Calculated properties

1. Th4O4Se3S (space group No. 107): SevenNet-0 (machine-learned potential) formation energy -2.97 eV atom⁻¹
2. Sb2Te2Se, 2D sheet: PET-OMat-S+D3(BJ) (machine-learned potential) formation energy -0.04 eV atom⁻¹
3. TiCoSi (space group No. 62): DFT (PBEsol) formation energy -0.89 eV atom⁻¹
4. Sc4AlGaN6 (space group No. 65): DFT (PBE) (remark: doubtful: it includes the strain energy of another functional's geometry) formation energy -1.39 eV atom⁻¹
5. Sn2PbSi2Ge5 (space group No. 5): DFT (r2SCAN) (remark: doubtful: it includes the strain energy of another functional's geometry) formation energy 0.09 eV atom⁻¹
6. α-GeSe (space group Pnma): rev-vdW-DF2 formation energy -0.25 eV atom⁻¹; vs expt.: formation enthalpy -50.3 kJ/mol (298.15 K, fluorine combustion calorimetry)
7. La2BiAlO6 (space group No. 148): MACE-MPA-0 (machine-learned potential) formation energy -2.84 eV atom⁻¹
8. Na2BrCl (space group P4/mmm): PBE+D3 (remark: doubtful: it includes the strain energy of another functional's geometry) formation energy -1.90 eV atom⁻¹